DFT results

When InLa₂Si₂ [Pbam] (r²SCAN geometry, c < a < b setting) is calculated with r2SCAN + Boltzmann transport with a constant relaxation time (remark: this method missed its lab check on Hall coefficients for a constant mean free path; a component's sign depends on the scattering that is assumed; so anisotropic that a polycrystal's value can lie far from the mean), the ordinary Hall effect (OHE) coefficient in a weak a-axis magnetic field at 295 K (negative for electrons) is -2.26 ×10⁻¹⁰ m³/C, the weak-field ordinary Hall coefficient at 295 K with the magnetic field along the b axis is 3.72 ×10⁻¹⁰ m³/C, the low-field ordinary Hall coefficient R_H at 295 K for B ∥ c is 28.6 ×10⁻¹⁰ m³/C and the direction-averaged initial slope dρ_H/dB of the ordinary Hall resistivity at 295 K (negative if electron-like) is 10.0 ×10⁻¹⁰ m³/C.
When tetragonal Nb₄N₃ (crystal structure from r2SCAN) is calculated with HSE06 + Boltzmann transport with a constant relaxation time (remark: the same calculation in r2SCAN missed its lab check on Hall coefficients for a constant mean free path; a component's sign depends on the scattering that is assumed), the ordinary Hall effect (OHE) coefficient in a weak a-axis magnetic field at 295 K (negative for electrons) is 0.279 ×10⁻¹⁰ m³/C, the low-field ordinary Hall coefficient R_H at 295 K for B ∥ c is -0.788 ×10⁻¹⁰ m³/C and the direction-averaged initial slope dρ_H/dB of the ordinary Hall resistivity at 295 K (negative if electron-like) is -0.077 ×10⁻¹⁰ m³/C.
When Ga₃Hf₂ [Fdd2] (r²SCAN geometry, c < a < b setting) is calculated with LAK + Boltzmann transport with a constant mean free path (remark: the same calculation in r2SCAN missed its lab check), the ordinary Hall effect (OHE) coefficient in a weak a-axis magnetic field at 295 K (negative for electrons) is 2.97 ×10⁻¹⁰ m³/C, the weak-field ordinary Hall coefficient at 295 K with the magnetic field along the b axis is 0.932 ×10⁻¹⁰ m³/C, the low-field ordinary Hall coefficient R_H at 295 K for B ∥ c is 8.44 ×10⁻¹⁰ m³/C and the direction-averaged initial slope dρ_H/dB of the ordinary Hall resistivity at 295 K (negative if electron-like) is 4.11 ×10⁻¹⁰ m³/C.
When Ru₂LuSi₂ [I4/mmm] (crystal structure from r2SCAN) is calculated with HSE06 + Boltzmann transport with a constant relaxation time (remark: the same calculation in r2SCAN missed its lab check on Hall coefficients for a constant mean free path), the ordinary Hall effect (OHE) coefficient in a weak a-axis magnetic field at 295 K (negative for electrons) is 2.20 ×10⁻¹⁰ m³/C, the low-field ordinary Hall coefficient R_H at 295 K for B ∥ c is -0.234 ×10⁻¹⁰ m³/C and the direction-averaged initial slope dρ_H/dB of the ordinary Hall resistivity at 295 K (negative if electron-like) is 1.39 ×10⁻¹⁰ m³/C.
We ran HSE06 + Boltzmann transport with a constant relaxation time on YB₆ (yttrium hexaboride) [Pm3̄m] (crystal structure from r2SCAN) (remark: the same calculation in r2SCAN missed its lab check on Hall coefficients for a constant mean free path) and found that its ordinary R_H at 295 K (low-field limit, negative if electron-like) is -3.68 ×10⁻¹⁰ m³/C.
We ran LAK + Boltzmann transport with a constant relaxation time on AuAl [P21/m] (r2SCAN structure, axes b < a < c) (remark: the same calculation in r2SCAN missed its lab check on Hall coefficients for a constant mean free path; a component's sign depends on the scattering that is assumed; so anisotropic that a polycrystal's value can lie far from the mean) and found that its direction-averaged initial slope dρ_H/dB of the ordinary Hall resistivity at 295 K (negative if electron-like) is 0.080 ×10⁻¹⁰ m³/C.
When C14 Laves phase Re₂Y (crystal structure from r2SCAN) is calculated with PBEsol + Boltzmann transport with a constant mean free path (remark: the same calculation in r2SCAN missed its lab check; the mean Hall coefficient's sign depends on the scattering that is assumed), the ordinary Hall effect (OHE) coefficient in a weak a-axis magnetic field at 295 K (negative for electrons) is -2.26 ×10⁻¹⁰ m³/C, the low-field ordinary Hall coefficient R_H at 295 K for B ∥ c is 0.366 ×10⁻¹⁰ m³/C and the direction-averaged initial slope dρ_H/dB of the ordinary Hall resistivity at 295 K (negative if electron-like) is -1.38 ×10⁻¹⁰ m³/C.
When TlMgLi₂ [Fm3̄m] is calculated with RPBE + Boltzmann transport with electron-phonon scattering (remark: the same calculation in r2SCAN missed its lab check on Hall coefficients for a constant mean free path), the ordinary R_H at 295 K (low-field limit, negative if electron-like) is 0.623 ×10⁻¹⁰ m³/C and the lattice-scattering-limited Hall mobility at 295 K is 4.8 cm²/Vs.
We ran HSE06 + Boltzmann transport with a constant relaxation time on Ta₃Sb [Pm3̄n] (crystal structure from r2SCAN) (remark: the same calculation in r2SCAN missed its lab check on Hall coefficients for a constant mean free path) and found that its ordinary R_H at 295 K (low-field limit, negative if electron-like) is -1.74 ×10⁻¹⁰ m³/C.
When Ga₂Li₃ [R3̄m] (crystal structure from r2SCAN) is calculated with HSE06 + Boltzmann transport with a constant mean free path (remark: the same calculation in r2SCAN missed its lab check), the ordinary Hall effect (OHE) coefficient in a weak a-axis magnetic field at 295 K (negative for electrons) is 2.01 ×10⁻¹⁰ m³/C, the low-field ordinary Hall coefficient R_H at 295 K for B ∥ c is 5.61 ×10⁻¹⁰ m³/C and the direction-averaged initial slope dρ_H/dB of the ordinary Hall resistivity at 295 K (negative if electron-like) is 3.21 ×10⁻¹⁰ m³/C.
When Pb₃Zr₅Si [P6₃/mcm] (crystal structure from r2SCAN) is calculated with HSE06 + Boltzmann transport with a constant relaxation time (remark: the same calculation in r2SCAN missed its lab check on Hall coefficients for a constant mean free path; the mean Hall coefficient's sign depends on the scattering that is assumed), the ordinary Hall effect (OHE) coefficient in a weak a-axis magnetic field at 295 K (negative for electrons) is -1.71 ×10⁻¹⁰ m³/C, the low-field ordinary Hall coefficient R_H at 295 K for B ∥ c is -1.61 ×10⁻¹⁰ m³/C and the direction-averaged initial slope dρ_H/dB of the ordinary Hall resistivity at 295 K (negative if electron-like) is -1.68 ×10⁻¹⁰ m³/C.
We ran LAK + Boltzmann transport with a constant relaxation time on CsCl-type RuSi [Pm-3m] (r2SCAN structure) (remark: the same calculation in r2SCAN missed its lab check on Hall coefficients for a constant mean free path; the mean Hall coefficient's sign depends on the scattering that is assumed) and found that its ordinary R_H at 295 K (low-field limit, negative if electron-like) is -0.627 ×10⁻¹⁰ m³/C.
When BiPd [P6₃/mmc] (crystal structure from r2SCAN) is calculated with r2SCAN + SOC + Boltzmann transport with a constant relaxation time (remark: the same calculation in r2SCAN missed its lab check on Hall coefficients for a constant mean free path), the ordinary Hall effect (OHE) coefficient in a weak a-axis magnetic field at 295 K (negative for electrons) is -1.37 ×10⁻¹⁰ m³/C, the low-field ordinary Hall coefficient R_H at 295 K for B ∥ c is -3.26 ×10⁻¹⁰ m³/C and the direction-averaged initial slope dρ_H/dB of the ordinary Hall resistivity at 295 K (negative if electron-like) is -2.00 ×10⁻¹⁰ m³/C.
When Hf2Al3 [Fdd2] (r2SCAN structure, axes c < a < b) is calculated with r2SCAN + Boltzmann transport with a constant relaxation time (remark: this method missed its lab check on Hall coefficients for a constant mean free path), the ordinary Hall effect (OHE) coefficient in a weak a-axis magnetic field at 295 K (negative for electrons) is 3.60 ×10⁻¹⁰ m³/C, the weak-field ordinary Hall coefficient at 295 K with the magnetic field along the b axis is 2.95 ×10⁻¹⁰ m³/C, the low-field ordinary Hall coefficient R_H at 295 K for B ∥ c is 4.33 ×10⁻¹⁰ m³/C and the direction-averaged initial slope dρ_H/dB of the ordinary Hall resistivity at 295 K (negative if electron-like) is 3.63 ×10⁻¹⁰ m³/C.
When HfSn2 [P6222] (r2SCAN structure) is calculated with PBEsol + Boltzmann transport with a constant relaxation time (remark: the same calculation in r2SCAN missed its lab check on Hall coefficients for a constant mean free path; the mean Hall coefficient's sign depends on the scattering that is assumed), the ordinary Hall effect (OHE) coefficient in a weak a-axis magnetic field at 295 K (negative for electrons) is -1.74 ×10⁻¹⁰ m³/C, the low-field ordinary Hall coefficient R_H at 295 K for B ∥ c is -0.910 ×10⁻¹⁰ m³/C and the direction-averaged initial slope dρ_H/dB of the ordinary Hall resistivity at 295 K (negative if electron-like) is -1.46 ×10⁻¹⁰ m³/C.
We ran r2SCAN + SOC + Boltzmann transport with a constant relaxation time on K₂Cs [P6₃/mmc] (crystal structure from r2SCAN) (remark: the same calculation in r2SCAN missed its lab check on Hall coefficients for a constant mean free path) and found that its ordinary Hall effect (OHE) coefficient in a weak a-axis magnetic field at 295 K (negative for electrons) is -9.31 ×10⁻¹⁰ m³/C, its low-field ordinary Hall coefficient R_H at 295 K for B ∥ c is -4.78 ×10⁻¹⁰ m³/C and its direction-averaged initial slope dρ_H/dB of the ordinary Hall resistivity at 295 K (negative if electron-like) is -7.80 ×10⁻¹⁰ m³/C.
When fluorite-type Ga₂Pt [Fm3̄m] (crystal structure from r2SCAN) is calculated with LAK + Boltzmann transport with a constant mean free path (remark: the same calculation in r2SCAN missed its lab check), the ordinary R_H at 295 K (low-field limit, negative if electron-like) is 0.537 ×10⁻¹⁰ m³/C.
When D023 InPd₃ (crystal structure from r2SCAN) is calculated with r2SCAN + Boltzmann transport with a constant relaxation time (remark: this method missed its lab check on Hall coefficients for a constant mean free path), the ordinary Hall effect (OHE) coefficient in a weak a-axis magnetic field at 295 K (negative for electrons) is 9.51 ×10⁻¹⁰ m³/C, the low-field ordinary Hall coefficient R_H at 295 K for B ∥ c is 1.01 ×10⁻¹⁰ m³/C and the direction-averaged initial slope dρ_H/dB of the ordinary Hall resistivity at 295 K (negative if electron-like) is 6.67 ×10⁻¹⁰ m³/C.
We ran r2SCAN + Boltzmann transport with a constant mean free path on LuPtIn [P-62m] (r2SCAN structure) (remark: this method missed its lab check; so anisotropic that a polycrystal's value can lie far from the mean) and found that its ordinary Hall effect (OHE) coefficient in a weak a-axis magnetic field at 295 K (negative for electrons) is 1.58 ×10⁻¹⁰ m³/C, its low-field ordinary Hall coefficient R_H at 295 K for B ∥ c is 8.52 ×10⁻¹⁰ m³/C and its direction-averaged initial slope dρ_H/dB of the ordinary Hall resistivity at 295 K (negative if electron-like) is 3.89 ×10⁻¹⁰ m³/C.
We ran r2SCAN + Boltzmann transport with a constant mean free path on In₄PdSr [Cmcm] (r2SCAN-optimized geometry with lattice parameters a < c < b) (remark: this method missed its lab check; a component's sign depends on the scattering that is assumed; the bands' parts of the mean Hall coefficient nearly cancel, so unequal scattering could change even its sign) and found that its ordinary Hall effect (OHE) coefficient in a weak a-axis magnetic field at 295 K (negative for electrons) is 0.865 ×10⁻¹⁰ m³/C, its weak-field ordinary Hall coefficient at 295 K with the magnetic field along the b axis is 1.07 ×10⁻¹⁰ m³/C, its low-field ordinary Hall coefficient R_H at 295 K for B ∥ c is 1.76 ×10⁻¹⁰ m³/C and its direction-averaged initial slope dρ_H/dB of the ordinary Hall resistivity at 295 K (negative if electron-like) is 1.23 ×10⁻¹⁰ m³/C.
We ran r2SCAN + Boltzmann transport with a constant mean free path on PtSrGe [P2₁3] (crystal structure from r2SCAN) (remark: this method missed its lab check) and found that its ordinary R_H at 295 K (low-field limit, negative if electron-like) is 11.2 ×10⁻¹⁰ m³/C.
We ran PBEsol + Boltzmann transport with a constant relaxation time on Pb₃AlZr₅ [P6₃/mcm] (crystal structure from r2SCAN) (remark: the same calculation in r2SCAN missed its lab check on Hall coefficients for a constant mean free path; the mean Hall coefficient's sign depends on the scattering that is assumed; so anisotropic that a polycrystal's value can lie far from the mean) and found that its ordinary Hall effect (OHE) coefficient in a weak a-axis magnetic field at 295 K (negative for electrons) is -2.27 ×10⁻¹⁰ m³/C, its low-field ordinary Hall coefficient R_H at 295 K for B ∥ c is 10.5 ×10⁻¹⁰ m³/C and its direction-averaged initial slope dρ_H/dB of the ordinary Hall resistivity at 295 K (negative if electron-like) is 1.98 ×10⁻¹⁰ m³/C.
When HfCuSi2 [P4/nmm] (r2SCAN structure) is calculated with HSE06 + Boltzmann transport with a constant mean free path (remark: the same calculation in r2SCAN missed its lab check), the ordinary Hall effect (OHE) coefficient in a weak a-axis magnetic field at 295 K (negative for electrons) is 6.63 ×10⁻¹⁰ m³/C, the low-field ordinary Hall coefficient R_H at 295 K for B ∥ c is 1.98 ×10⁻¹⁰ m³/C and the direction-averaged initial slope dρ_H/dB of the ordinary Hall resistivity at 295 K (negative if electron-like) is 5.08 ×10⁻¹⁰ m³/C.
When Ca2Pd2Ga [C2/c] (r2SCAN structure, axes b < c < a) is calculated with r2SCAN + Boltzmann transport with a constant relaxation time (remark: this method missed its lab check on Hall coefficients for a constant mean free path; the mean Hall coefficient's sign depends on the scattering that is assumed; so anisotropic that a polycrystal's value can lie far from the mean), the direction-averaged initial slope dρ_H/dB of the ordinary Hall resistivity at 295 K (negative if electron-like) is -2.94 ×10⁻¹⁰ m³/C.
When VYB₄ [Pbam] (r²SCAN geometry, c < a < b setting) is calculated with HSE06 + Boltzmann transport with a constant relaxation time (remark: the same calculation in r2SCAN missed its lab check on Hall coefficients for a constant mean free path; so anisotropic that a polycrystal's value can lie far from the mean), the ordinary Hall effect (OHE) coefficient in a weak a-axis magnetic field at 295 K (negative for electrons) is -37.0 ×10⁻¹⁰ m³/C, the weak-field ordinary Hall coefficient at 295 K with the magnetic field along the b axis is -29.5 ×10⁻¹⁰ m³/C, the low-field ordinary Hall coefficient R_H at 295 K for B ∥ c is 18.7 ×10⁻¹⁰ m³/C and the direction-averaged initial slope dρ_H/dB of the ordinary Hall resistivity at 295 K (negative if electron-like) is -15.9 ×10⁻¹⁰ m³/C.
We ran PBEsol + Boltzmann transport with a constant mean free path on Lu3Ir [Pnma] (r2SCAN structure, axes c < a < b) (remark: the same calculation in r2SCAN missed its lab check; the mean Hall coefficient's sign depends on the scattering that is assumed) and found that its ordinary Hall effect (OHE) coefficient in a weak a-axis magnetic field at 295 K (negative for electrons) is -4.64 ×10⁻¹⁰ m³/C, its weak-field ordinary Hall coefficient at 295 K with the magnetic field along the b axis is 1.21 ×10⁻¹⁰ m³/C, its low-field ordinary Hall coefficient R_H at 295 K for B ∥ c is -2.08 ×10⁻¹⁰ m³/C and its direction-averaged initial slope dρ_H/dB of the ordinary Hall resistivity at 295 K (negative if electron-like) is -1.84 ×10⁻¹⁰ m³/C.
When Rh₃Li₂B₂ [Pbam] (r²SCAN geometry, c < a < b setting) is calculated with r2SCAN + Boltzmann transport with a constant relaxation time (remark: this method missed its lab check on Hall coefficients for a constant mean free path; the mean Hall coefficient's sign depends on the scattering that is assumed), the ordinary Hall effect (OHE) coefficient in a weak a-axis magnetic field at 295 K (negative for electrons) is 5.81 ×10⁻¹⁰ m³/C, the weak-field ordinary Hall coefficient at 295 K with the magnetic field along the b axis is 3.83 ×10⁻¹⁰ m³/C, the low-field ordinary Hall coefficient R_H at 295 K for B ∥ c is -10.2 ×10⁻¹⁰ m³/C and the direction-averaged initial slope dρ_H/dB of the ordinary Hall resistivity at 295 K (negative if electron-like) is -0.191 ×10⁻¹⁰ m³/C.
We ran HSE06 + Boltzmann transport with a constant relaxation time on Ti8C5 [R-3m] (r2SCAN structure) (remark: the same calculation in r2SCAN missed its lab check on Hall coefficients for a constant mean free path) and found that its ordinary Hall effect (OHE) coefficient in a weak a-axis magnetic field at 295 K (negative for electrons) is 5.61 ×10⁻¹⁰ m³/C, its low-field ordinary Hall coefficient R_H at 295 K for B ∥ c is 1.80 ×10⁻¹⁰ m³/C and its direction-averaged initial slope dρ_H/dB of the ordinary Hall resistivity at 295 K (negative if electron-like) is 4.34 ×10⁻¹⁰ m³/C.
When L12 Rh₃V (crystal structure from r2SCAN) is calculated with LAK + Boltzmann transport with a constant relaxation time (remark: the same calculation in r2SCAN missed its lab check on Hall coefficients for a constant mean free path), the ordinary R_H at 295 K (low-field limit, negative if electron-like) is 3.17 ×10⁻¹⁰ m³/C.
We ran r2SCAN + SOC + Boltzmann transport with a constant mean free path on Ni₂Ge (dinickel germanide) [P6₃/mmc] (crystal structure from r2SCAN) (remark: the same calculation in r2SCAN missed its lab check; the lattice has imaginary phonons at 295 K in one or more functionals) and found that its ordinary Hall effect (OHE) coefficient in a weak a-axis magnetic field at 295 K (negative for electrons) is 0.621 ×10⁻¹⁰ m³/C, its low-field ordinary Hall coefficient R_H at 295 K for B ∥ c is 0.881 ×10⁻¹⁰ m³/C and its direction-averaged initial slope dρ_H/dB of the ordinary Hall resistivity at 295 K (negative if electron-like) is 0.707 ×10⁻¹⁰ m³/C.
When Cu₂Sc [I4/mmm] (crystal structure from r2SCAN) is calculated with LAK + Boltzmann transport with a constant relaxation time (remark: the same calculation in r2SCAN missed its lab check on Hall coefficients for a constant mean free path), the ordinary Hall effect (OHE) coefficient in a weak a-axis magnetic field at 295 K (negative for electrons) is -2.70 ×10⁻¹⁰ m³/C, the low-field ordinary Hall coefficient R_H at 295 K for B ∥ c is 1.40 ×10⁻¹⁰ m³/C and the direction-averaged initial slope dρ_H/dB of the ordinary Hall resistivity at 295 K (negative if electron-like) is -1.33 ×10⁻¹⁰ m³/C.
We ran PBEsol + Boltzmann transport with a constant relaxation time on Ru₈La₃B₆ [Fmmm] (r2SCAN-optimized geometry with lattice parameters a < b < c) (remark: the same calculation in r2SCAN missed its lab check on Hall coefficients for a constant mean free path; a component's sign depends on the scattering that is assumed) and found that its ordinary Hall effect (OHE) coefficient in a weak a-axis magnetic field at 295 K (negative for electrons) is 1.71 ×10⁻¹⁰ m³/C, its weak-field ordinary Hall coefficient at 295 K with the magnetic field along the b axis is 2.44 ×10⁻¹⁰ m³/C, its low-field ordinary Hall coefficient R_H at 295 K for B ∥ c is -2.21 ×10⁻¹⁰ m³/C and its direction-averaged initial slope dρ_H/dB of the ordinary Hall resistivity at 295 K (negative if electron-like) is 0.649 ×10⁻¹⁰ m³/C.